Computed values

W4Mo (R-3m); DFT-PBEsol; near-Fermi-level density of states (DOS, window half-width ≈ 0.2 eV): 0.490 states/eV per atom; intraband plasma frequency ω_p (isotropic average): 7.767 eV; ω_p (basal plane): 7.757 eV; intraband plasma energy for polarisation parallel to the c axis: 7.788 eV; direction-averaged ρλ: 7.697 10⁻¹⁶ Ω m²; in-plane ρ_0 × λ (⊥ c): 7.703 10⁻¹⁶ Ω m²
B2 OsTi; DFT-r2SCAN; near-Fermi-level density of states (DOS, window half-width ≈ 0.2 eV): 0.185 states/eV per atom; intraband plasma frequency ω_p (isotropic average): 4.208 eV; direction-averaged ρλ: 21.85 10⁻¹⁶ Ω m²
osbornite (NTi), +2% uniaxial strain along [111]; DFT-PBEsol; near-Fermi-level density of states (DOS, window half-width ≈ 0.2 eV): 0.410 states/eV per atom; mean magnitude of the group velocity on the Fermi surface: 7.182 10⁵ m/s; intraband plasma frequency ω_p (isotropic average): 7.826 eV; ω_p (basal plane): 7.916 eV; intraband plasma energy for polarisation parallel to the c axis: 7.644 eV; direction-averaged ρλ: 5.999 10⁻¹⁶ Ω m²; vs observed: unstrained NTi (Fm-3m): plasma energy = 7 eV
B2 RhAl (Pm-3m); DFT-PBE; near-Fermi-level density of states (DOS, window half-width ≈ 0.2 eV): 0.277 states/eV per atom; mean magnitude of the group velocity on the Fermi surface: 5.048 10⁵ m/s
BP (P63/mmc); TPSS; near-Fermi-level density of states (DOS, window half-width ≈ 0.2 eV): 0.264 states/eV per atom; mean magnitude of the group velocity on the Fermi surface: 10.59 10⁵ m/s
NiAs-type ScTe; DFT-PBEsol; near-Fermi-level density of states (DOS, window half-width ≈ 0.2 eV): 0.791 states/eV per atom; mean magnitude of the group velocity on the Fermi surface: 3.118 10⁵ m/s; shear modulus (VRH average): 35.98 GPa; Young's modulus (Voigt–Reuss–Hill average): 92.23 GPa; elastic tensor component C11: 97.97 GPa; elastic tensor component C12: 39.08 GPa
D022 Ga3Nb; DFT-PBEsol; near-Fermi-level density of states (DOS, window half-width ≈ 0.2 eV): 0.160 states/eV per atom; mean magnitude of the group velocity on the Fermi surface: 3.503 10⁵ m/s; intraband plasma frequency ω_p (isotropic average): 2.296 eV; ω_p (basal plane): 2.224 eV; intraband plasma energy for polarisation parallel to the c axis: 2.435 eV; direction-averaged ρλ: 45.64 10⁻¹⁶ Ω m²
Mo2NbTi (No. 10); DFT-PBE; near-Fermi-level density of states (DOS, window half-width ≈ 0.2 eV): 1.191 states/eV per atom; mean magnitude of the group velocity on the Fermi surface: 3.756 10⁵ m/s
AgPt (No. 164), on the lattice of AgAl; rSCAN; near-Fermi-level density of states (DOS, window half-width ≈ 0.2 eV): 0.749 states/eV per atom
Au2Sc (No. 139); DFT-PBEsol; near-Fermi-level density of states (DOS, window half-width ≈ 0.2 eV): 0.349 states/eV per atom; mean magnitude of the group velocity on the Fermi surface: 5.810 10⁵ m/s; shear modulus (VRH average): 53.32 GPa; Young's modulus (Voigt–Reuss–Hill average): 141.9 GPa; elastic tensor component C11: 166.7 GPa; elastic tensor component C12: 132.0 GPa
ordered GaP0.5Sb0.5 (No. 156); DFT-PBEsol; near-Fermi-level density of states (DOS, window half-width ≈ 0.2 eV): 0.057 states/eV per atom; shear modulus (VRH average): 36.49 GPa; Young's modulus (Voigt–Reuss–Hill average): 91.76 GPa; elastic tensor component C11: 113.8 GPa; elastic tensor component C12: 41.41 GPa; elastic tensor component C13: 28.16 GPa
WMoIrCu (Pmm2); DFT-PBEsol; near-Fermi-level density of states (DOS, window half-width ≈ 0.2 eV): 0.662 states/eV per atom; mean magnitude of the group velocity on the Fermi surface: 4.107 10⁵ m/s; shear modulus (VRH average): 121.4 GPa; Young's modulus (Voigt–Reuss–Hill average): 320.4 GPa; intraband plasma frequency ω_p (isotropic average): 5.026 eV; direction-averaged ρλ: 9.402 10⁻¹⁶ Ω m²
Cr (Im-3m), at 6 GPa; DFT-PBEsol; near-Fermi-level density of states (DOS, window half-width ≈ 0.2 eV): 0.675 states/eV per atom; mean magnitude of the group velocity on the Fermi surface: 5.496 10⁵ m/s; shear modulus (VRH average): 136.8 GPa; Young's modulus (Voigt–Reuss–Hill average): 357.7 GPa; elastic tensor component C11: 568.6 GPa; elastic tensor component C12: 180.7 GPa; vs observed: Cr (Im-3m) at ambient pressure: Young's modulus = 280 GPa (bulk); Cr (bcc, Im-3m) at ambient pressure: shear modulus = 115.3 GPa, C11 = 339.8 GPa (298 K), C12 = 67.8 GPa (single crystal, 298 K, adiabatic)
Pb (No. 225), at 2 GPa; AM05; near-Fermi-level density of states (DOS, window half-width ≈ 0.2 eV): 0.473 states/eV per atom; mean magnitude of the group velocity on the Fermi surface: 14.93 10⁵ m/s
N2TaWZr2 (No. 99); r2SCAN+SOC; near-Fermi-level density of states (DOS, window half-width ≈ 0.2 eV): 0.791 states/eV per atom
C54 TiSi2 (Fddd), -1.5% uniaxial strain along [010]; DFT (LDA); near-Fermi-level density of states (DOS, window half-width ≈ 0.2 eV): 0.351 states/eV per atom; strain-induced change in total energy: 3.498 meV atom⁻¹; uniaxial stress (+ tensile, − compressive): -5.488 GPa
hexagonal close-packed Os; AM05; near-Fermi-level density of states (DOS, window half-width ≈ 0.2 eV): 0.571 states/eV per atom; mean magnitude of the group velocity on the Fermi surface: 7.982 10⁵ m/s
TaHf2C3 (P-3m1); DFT-r2SCAN; near-Fermi-level density of states (DOS, window half-width ≈ 0.2 eV): 0.212 states/eV per atom; shear modulus (VRH average): 217.5 GPa; Young's modulus (Voigt–Reuss–Hill average): 517.0 GPa; elastic tensor component C11: 561.3 GPa; elastic tensor component C12: 129.6 GPa; elastic tensor component C13: 139.6 GPa
TiVMoC2 (R3m); DFT (LDA); near-Fermi-level density of states (DOS, window half-width ≈ 0.2 eV): 0.416 states/eV per atom
Ru2Si (P-62m), on the lattice of Pd2Si; DFT-PBE; near-Fermi-level density of states (DOS, window half-width ≈ 0.2 eV): 1.246 states/eV per atom; spin polarization P close to the Fermi level: -14.81 %; maximum local spin moment: 0.234 Bohr magnetons
B2Ti (No. 191), on the lattice of ZrB2; DFT-r2SCAN; near-Fermi-level density of states (DOS, window half-width ≈ 0.2 eV): 0.149 states/eV per atom
L12 Cu3Pt, +0.75% biaxial strain in the (111) plane; DFT-PBEsol; near-Fermi-level density of states (DOS, window half-width ≈ 0.2 eV): 0.471 states/eV per atom; mean magnitude of the group velocity on the Fermi surface: 5.139 10⁵ m/s; intraband plasma frequency ω_p (isotropic average): 6.589 eV; ω_p (basal plane): 6.507 eV; intraband plasma energy for polarisation parallel to the c axis: 6.750 eV; direction-averaged ρλ: 8.814 10⁻¹⁶ Ω m²
CaTl3 (No. 221), on the lattice of LaTl3; DFT (LDA); near-Fermi-level density of states (DOS, window half-width ≈ 0.2 eV): 0.536 states/eV per atom; mean magnitude of the group velocity on the Fermi surface: 9.011 10⁵ m/s
Nb2C (P-3m1); WC; near-Fermi-level density of states (DOS, window half-width ≈ 0.2 eV): 0.474 states/eV per atom; mean magnitude of the group velocity on the Fermi surface: 3.051 10⁵ m/s